First-principles data

Compound & Symmetry & Functional & BSE binding energy of the lowest singlet exciton [eV] & Energy separation from S_1 to the first bright excitonic state [meV] & Splitting between the lowest singlet and the first non-dark singlet [meV] & Total oscillator strength f_tot of the first bright exciton [per nm³] & Polarization-maximized oscillator strength of the lowest bright excitonic transition [per nm³] & E(S_1) − E(T_1) [meV] \\
\hline
Na2InBr3 & Immm, orthorhombic & the Bethe-Salpeter equation (on r²SCAN's bands) & 0.545 & 0.000 & 0.000 & 0.60 & 1.8 & 509.9 \\